First-principles data

According to PBEsol on r2SCAN geometries, Ag on Pd's site in amorphous Pd80Si20 (mean over sites) (remark: the same calculation in r2SCAN missed its lab check; a learned potential made the glass; some hops differ from the host atom's; only 2 sites gave a value; sites were chosen for an easy hop of the host's atom) has an activation energy of the vacancy hop relative to Pd's own (barrier difference less binding) of -0.08 eV.